Simulation summary

r²SCAN with spin–orbit coupling run on SrSnS₂ in Cm (remark: The undoped crystal's own electrons and holes change the coefficient by 10 μV/K or more up to 10¹⁸ per cm³ at 900 K, and the second set's often at heavier doping and lower temperature too. Those values hang on the gap, and on giving electrons and holes the same relaxation time. r2SCAN usually makes a gap too narrow. HSE06 gives these bands a gap of 0.82 eV) finished: undoped electrical conductivity over relaxation time at 300 K = 7.2e-06 ×10¹⁸ per Ω m s, undoped electrical conductivity over relaxation time at 600 K = 0.0093 ×10¹⁸ per Ω m s, undoped electrical conductivity over relaxation time at 900 K = 0.13 ×10¹⁸ per Ω m s
DFT-r2SCAN run on La₄Si₂O₇S₃ in I4₁/amd, at 300 K finished: frequency at which the normalised accumulated lattice thermal conductivity for 100 nm crystallites reaches 50% = 52 cm^-1, frequency at which the normalised accumulated lattice thermal conductivity for 100 nm crystallites reaches 90% = 181 cm^-1
HSE06 with spin–orbit coupling run on ordered SrTe₀.₈S₀.₂ in I4/mmm, holes finished: Seebeck coefficient (1e+18 cm⁻³ doping, 600 K) = 509 μV/K, Seebeck coefficient (1e+19 cm⁻³ doping, 600 K) = 314 μV/K, Seebeck coefficient (1e+20 cm⁻³ doping, 600 K) = 146 μV/K, Seebeck coefficient (1e+21 cm⁻³ doping, 600 K) = 51 μV/K
HSE06 with spin–orbit coupling run on BaCaMgP₂ in Cmc2₁, holes finished: peak τ-scaled power factor σS²/τ at 300 K under the constraint abs(S) ≥ 100 μV K⁻¹ = 4.3 ×10¹⁰ W/(m K² s)